Crystal	Symmetry	Case	Theory	Cleavage energy [J/m2]
GeS2	P42/nmc	sheet, 3 layers	PET-MAD-S 1.6+D3(BJ) (machine-learned potential)	0.31